Within r²SCAN, diffusion of the Rh vacancy in bulk RhAl (remark: this method missed its lab check) is found to have an activation barrier for migration of 3.64 eV.
Within RPBE on r²SCAN geometries, vacancy-mediated Ni diffusion in tantalum nitride Ta2N [P-31m, No. 162] (on Ta's site, paired with a vacancy of Ta) (remark: not checked against measurements; activation energies built on it missed their lab check) is found to have a migration energy in the (001) plane of 3.04 eV and an upper limit on the migration energy for diffusion in all three dimensions of 3.14 eV.
Ta migration by the vacancy mechanism in Ti2N [P42/mnm] (on Ti's site, paired with a vacancy of Ti) was studied in PBEsol on r²SCAN geometries (remark: not checked against measurements; activation energies built on it missed their lab check), where its migration barrier in all three dimensions equals 3.12 eV and its E_saddle,max (solute hops) − E_min (solute–vacancy pair) equals 3.12 eV.
Within RPBE, diffusion of the Si self-interstitial along the coincidence interface of tetragonal MoSi2(110) with Si-terminated 3C-SiC(111) (matched at 4:9 surface cells, rotated by 0.1°, SiC strained by -2% and -2.3%) (remark: the same calculation in r2SCAN missed its lab check; an idealized interface) is found to have a migration energy along [-111] of 0.82 eV, a migration activation energy in-plane, at right angles to [-111] of 0.82 eV, an excess migration barrier over bulk for the easiest direction of 0.44 eV and a migration barrier in the easiest direction minus the bulk's, plus the segregation energy of -2.58 eV.
Ag migration by the vacancy mechanism in WSi2 [I4/mmm] (on Si's site, paired with a vacancy of Si) was studied in PBEsol on r²SCAN geometries (remark: not checked against measurements; activation energies built on it missed their lab check), where its migration energy in the (001) plane equals 0.62 eV, its upper limit on the migration energy for diffusion in all three dimensions equals 1.77 eV and its E_saddle,max (solute hops) − E_min (solute–vacancy pair) equals 0.42 eV.
Within HSE06 on r²SCAN geometries, vacancy-mediated Cu diffusion in molybdenum carbide MoC [P-6m2, No. 187] (on C's site, paired with a vacancy of C) (remark: not checked against measurements; a hybrid on so coarse a k-mesh is unreliable in a metal; activation energies built on it missed their lab check) is found to have a migration energy in the (001) plane of 1.92 eV.
Within PBEsol, La hopping between interstitial positions in c-In2O3 (path: the lowest for long-range travel, charge +3) (remark: not checked against measurements) is found to have a migration energy ΔEm of 2.09 eV, an activation volume for migration (positive when the barrier increases with pressure) of 10.2 Å^3, a strain derivative of the migration barrier for biaxial strain in the (001) plane (tensile positive), minimum over orientations of -181 meV/%, a biaxial strain sensitivity of the activation energy for migration, (001) plane, tension positive, signed maximum over orientations of -27 meV/%, a minimum strain derivative of the migration barrier over orientations, uniaxial stress along [110] (tensile strain positive) of -95 meV/% and a max. dE_m/dε over orientations (uniaxial stress ∥ [110], tensile ε > 0) of 44 meV/%.
diffusion of the Al vacancy in bulk Al3Sc was studied in rev-vdW-DF2 (remark: the same calculation in r2SCAN missed its lab check), where its activation barrier for migration equals 0.91 eV.
Vacancy-mediated Ge diffusion in NiAl intermetallic [Pm-3m, No. 221] (on Ni's site, paired with a vacancy of Ni) was studied in optB86b-vdW on r²SCAN geometries (remark: not checked against measurements; an upper bound; activation energies built on it missed their lab check), where its migration barrier in all three dimensions equals 2.53 eV and its E_saddle,max (solute hops) − E_min (solute–vacancy pair) equals 1.81 eV.
Vacancy-mediated W diffusion in Ir [Fm-3m, No. 225] (on Ir's site, paired with a vacancy of Ir) was studied in RPBE on r²SCAN geometries (remark: not checked against measurements), where its migration barrier in all three dimensions equals 2.89 eV, its E_saddle,max (solute hops) − E_min (solute–vacancy pair) equals 2.89 eV and its impurity–vacancy binding energy (positive if attractive) equals -0.08 eV.
Within r²SCAN, complex of one Zr atom on an Si site and one Si vacancy in zirconium silicide ZrSi2 [Cmcm, No. 63] (remark: this method missed its lab check on diffusion in compounds) is found to have a migration barrier along c of 2.04 eV and a defect formation energy plus migration barrier along the c axis, stoichiometric crystal at 300 °C of 6.43 eV.
Within PBEsol on r²SCAN geometries, vacancy-mediated W diffusion in vanadium nitride VN [P-6m2, No. 187] (on V's site, paired with a vacancy of V) (remark: not checked against measurements; activation energies built on it missed their lab check) is found to have a migration energy along [001] of 3.65 eV, an upper limit on the migration energy for diffusion in all three dimensions of 4.16 eV and an E_saddle,max (solute hops) − E_min (solute–vacancy pair) of 3.65 eV.
Within PBEsol, Au migration by the interstitial mechanism in wurtzite AlN [P63mc] (path: the lowest for long-range travel within one plane, charge +1) (remark: not checked against measurements) is found to have a migration energy ΔEm of 1.17 eV, an activation volume for migration (positive when the barrier increases with pressure) of 2.1 Å^3, a dE_m/dε for in-plane biaxial strain, (001) plane (ε > 0 in tension) of -82 meV/%, a minimum strain derivative of the migration barrier over orientations, uniaxial stress along [100] (tensile strain positive) of -33 meV/% and a max. dE_m/dε over orientations (uniaxial stress ∥ [100], tensile ε > 0) of -20 meV/%.
diffusion of the Si self-interstitial in bulk C54 TiSi2 was studied in rev-vdW-DF2 (remark: the same calculation in r2SCAN missed its lab check), where its activation barrier for migration equals 0.08 eV.
Na hopping between interstitial positions in indium gallium zinc oxide InGaZnO4 [P2/m, No. 10] (with its cations ordered, path: the lowest for long-range travel along one line, charge +1) was studied in PBEsol (remark: not checked against measurements), where its migration energy ΔEm equals 0.74 eV.
F hopping between interstitial positions in rhombohedral perovskite AlLaO3 (path: the lowest for long-range travel, charge -1) was studied in HSE06 (remark: not checked against measurements), where its migration energy ΔEm equals 0.67 eV.
Within r²SCAN, diffusion of the interstitial H along the Σ9 (221)[1-10] symmetric tilt grain boundary in diamond-cubic Si (charge +1) (remark: not checked against measurements; no finite-size charge correction) is found to have a migration energy along [1-10] of 0.69 eV, a migration energy along [11-4] of 0.82 eV and an excess migration barrier over bulk for the easiest direction of 0.21 eV.
the Rh vacancy on Si-terminated MnP-type RhSi(011) (ideal cut, lowest-energy termination) was studied in PBEsol (remark: the same calculation in r2SCAN missed its lab check on pure metals' adatoms; a lower path may exist), where its migration energy along [100] equals 2.06 eV, its E_f + Em, diffusion ∥ [100], stoichiometric, 300 °C equals 3.53 eV, its barrier height for migration crosswise to [100] equals 2.16 eV and its total activation energy of diffusion (E_form + E_mig), direction perpendicular to [100], stoichiometric crystal at 300 °C equals 3.63 eV.
Within PBEsol, Ge migration by the interstitial mechanism in 3C-SiC [F-43m] (path: the lowest for long-range travel, charge +4) (remark: not checked against measurements) is found to have a migration energy ΔEm of 3.65 eV, an activation volume for migration (positive when the barrier increases with pressure) of 3.3 Å^3, a strain derivative of the migration barrier for biaxial strain in the (001) plane (tensile positive), minimum over orientations of -204 meV/%, a biaxial strain sensitivity of the activation energy for migration, (001) plane, tension positive, signed maximum over orientations of 13 meV/%, a minimum strain derivative of the migration barrier over orientations, uniaxial stress along [110] (tensile strain positive) of -134 meV/% and a max. dE_m/dε over orientations (uniaxial stress ∥ [110], tensile ε > 0) of 16 meV/%.
Within RPBE, vacancy-mediated Cu diffusion on the Mo sublattice in Mo (path: the lowest for long-range travel) is found to have a migration energy ΔEm of 1.27 eV.
Vacancy-mediated Ta diffusion on the Co sublattice in α-Co (path: the lowest for long-range travel) was studied in RPBE, where its migration energy ΔEm equals 0.98 eV.
Within PBEsol, the Al vacancy on Al-terminated D023 Al3Zr(112) (ideal cut, lowest-energy termination) (remark: the same calculation in r2SCAN missed its lab check on pure metals' adatoms; a lower path may exist) is found to have a barrier height for migration crosswise to [-110] of 1.53 eV and a total activation energy of diffusion (E_form + E_mig), direction perpendicular to [-110], stoichiometric crystal at 300 °C of 2.79 eV.
Within PBEsol, Cl migration by the interstitial mechanism in CuAu-I ordered InGaAs2 [P-4m2] (an ordered alloy, path: the lowest for long-range travel within one plane, charge +1) (remark: not checked against measurements) is found to have a migration energy ΔEm of 1.08 eV.
diffusion of the Co vacancy along the coincidence interface of B20 CoSi(001) with bcc Ta(110) (matched at 6:15 surface cells, rotated by 1°, Ta strained by 2.7% and -3.2%) was studied in r²SCAN (remark: this method missed its lab check; an idealized interface; the host has moments that may be an artifact; not relaxed in its magnetic state; the interface was relaxed in a higher electronic state), where its migration energy along [100] equals 3.00 eV and its migration energy along [010] equals 3.00 eV.